Calculated properties

## ZrNb5C5 (C2/m)
r2SCAN meta-GGA results
density ρ: 7.47 g/cm³
energy relative to the most stable decomposition products: 48 meV/atom
cohesive energy: 7.61 eV per atom
DOS at EF: 0.33 per eV per atom

## ZrTiFe4 (F-43m, cubic)
r2SCAN meta-GGA results
density ρ: 7.11 g/cm³
energy relative to the most stable decomposition products: 0 meV/atom
cohesive energy: 5.05 eV per atom
DOS at EF: 0.66 per eV per atom

## CuAsS (Imm2)
r2SCAN+rVV10 results
density ρ: 4.96 g/cm³
energy relative to the most stable decomposition products: 68 meV/atom
cohesive energy: 3.59 eV per atom
observed: CuAsS (lautite, Pna21): density 4.9 g/cm³

## indium(III) oxide (P21/c, monoclinic), ISPIN = 1
r2SCAN meta-GGA results
density ρ: 7.01 g/cm³
cohesive energy: 4.45 eV per atom
observed: In2O3 (Ia-3): cohesive energy 4.49 eV per atom; In2O3 (cubic, Ia-3): density 7.18 g/cm³ (298 K)

## Sc2TaN3 (C2/m, monoclinic)
r2SCAN meta-GGA results
density ρ: 7.92 g/cm³
energy relative to the most stable decomposition products: 71 meV/atom
cohesive energy: 6.97 eV per atom
DOS at EF: 0.27 per eV per atom

## Gd3ScO (Pm-3m)
r2SCAN meta-GGA results
density ρ: 7.42 g/cm³
energy relative to the most stable decomposition products: 116 meV/atom
cohesive energy: 4.96 eV per atom
DOS at EF: 0.98 per eV per atom

## double perovskite Cs2AgInF6 (Fm-3m)
r2SCAN meta-GGA results
density ρ: 5.39 g/cm³
energy relative to the most stable decomposition products: -24 meV/atom
cohesive energy: 3.83 eV per atom

## Cu4Ga3Ge (R3, rhombohedral)
r2SCAN meta-GGA results
density ρ: 7.98 g/cm³
energy relative to the most stable decomposition products: 159 meV/atom
cohesive energy: 3.44 eV per atom
DOS at EF: 0.30 per eV per atom

## CrTe (Fm-3m)
r2SCAN meta-GGA results
density ρ: 6.32 g/cm³
energy relative to the most stable decomposition products: 44 meV/atom
cohesive energy: 3.23 eV per atom
DOS at EF: 0.37 per eV per atom

## Os11IrSi12 (P3)
r2SCAN meta-GGA results
density ρ: 13.44 g/cm³
energy relative to the most stable decomposition products: 35 meV/atom
cohesive energy: 6.72 eV per atom
DOS at EF: 0.29 per eV per atom

## Sr2TiGeO6 (P4/mmm)
r2SCAN+rVV10 results
density ρ: 5.70 g/cm³
energy relative to the most stable decomposition products: 22 meV/atom
cohesive energy: 6.01 eV per atom

## thallium(I) fluoride (Fm-3m, cubic)
optB86b-vdW results
density ρ: 8.52 g/cm³
energy relative to the most stable decomposition products: 34 meV/atom
observed: TlF (Pbcm): density 8.23 g/cm³ (277 K)